Computed values

- amorphous In-Ga-O with In:Ga = 2:1, O atom (bonded to 3 In at 2.03 to 2.11 Å) (the higher in coupling of 2 such), undefected host, quenched structure no. 7: r2SCAN (remark: such values missed their lab check; a learned potential made the glass) quadrupole coupling C_Q of ¹⁷O 5.57 MHz, field-gradient asymmetry η 0.27
- glassy Ga2O3, O atom (bonded to 3 Ga; 3.30 Å from the defect) at an O vacancy with one H 2.9 Å away (charge -1; as H on metal; the missing O was bonded to 3 Ga; the metals nearest to the vacant site are Ga at 1.3 Å, Ga at 1.6 Å, Ga at 2.6 Å, Ga at 3.5 Å and Ga at 3.5 Å): HSE06 on r2SCAN geometries (remark: such values missed their lab check; a learned potential made the glass; metals trap two of the electrons) quadrupole coupling C_Q of ¹⁷O 5.90 MHz
- In-Ga-Zn oxide (amorphous, 2:3:1 metal atomic ratio), O atom (bonded to 3 Ga; 2.76 Å from the defect) at an O vacancy holding two H (charge +2; as one H on metal and a hydroxyl; the missing O was bonded to 1 In, 2 Ga and 1 Zn; nearest metals Ga at 1.8 Å, Ga at 2.3 Å, In at 2.4 Å, Zn at 2.8 Å and Ga at 3.4 Å): r2SCAN (remark: such values missed their lab check; a learned potential made the glass) quadrupole coupling C_Q of ¹⁷O 4.93 MHz, field-gradient asymmetry η 0.41
- In-Ga-Zn oxide (amorphous, 1:3:2 metal atomic ratio), O atom (bonded to 2 Ga and 1 Zn; 3.40 Å from the defect) at interstitial H (charge +1; as a hydroxyl; nearest metals Zn at 2.4 Å, In at 2.5 Å, Zn at 2.6 Å, Ga at 2.8 Å and Zn at 3.5 Å): r2SCAN (remark: such values missed their lab check; a learned potential made the glass) quadrupole coupling C_Q of ¹⁷O 5.23 MHz, field-gradient asymmetry η 0.35
- amorphous Ga-Zn-O with Ga:Zn = 5:1, O atom (bonded to 3 Ga; 3.84 Å from the defect) at an O vacancy (charge +2; the missing O was bonded to 3 Ga; nearest metals Ga at 2.0 Å, Ga at 2.1 Å, Ga at 2.7 Å, Ga at 2.9 Å and Ga at 3.3 Å): HSE06 on r2SCAN geometries (remark: such values missed their lab check; a learned potential made the glass; includes a lasting rearrangement of the glass) quadrupole coupling C_Q of ¹⁷O 5.40 MHz
- amorphous Ga-Zn-O with Ga:Zn = 1:1, O atom (bonded to 2 Ga and 2 Zn; 2.85 Å from the defect) at interstitial H (charge -1; as a hydroxyl; nearest metals Zn at 2.3 Å, Zn at 2.5 Å, Zn at 2.6 Å, Zn at 2.6 Å and Ga at 2.8 Å): HSE06 on r2SCAN geometries (remark: such values missed their lab check; a learned potential made the glass; metals trap two of the electrons) quadrupole coupling C_Q of ¹⁷O 3.35 MHz
- amorphous Ga-Zn-O with Ga:Zn = 1:5, O atom (bonded to 4 Zn; 2.82 Å from the defect) at an O vacancy holding one H (charge -1; as H on metal; the missing O was bonded to 4 Zn; nearest metals Zn at 1.6 Å, Zn at 1.8 Å, Zn at 1.8 Å, Zn at 2.5 Å and Zn at 3.4 Å): HSE06 on r2SCAN geometries (remark: such values missed their lab check; a learned potential made the glass; metals trap two of the electrons, and in HSE06 such forms are almost never as stable as charge +1) quadrupole coupling C_Q of ¹⁷O -3.08 MHz
- In-Ga-Zn oxide (amorphous, 1:3:6 metal atomic ratio), O atom (bonded to 1 Ga and 2 Zn at 1.82 to 1.93 Å), undefected host, quenched structure no. 7: HSE06 on r2SCAN geometries (remark: such values missed their lab check; a learned potential made the glass) quadrupole coupling C_Q of ¹⁷O 5.27 MHz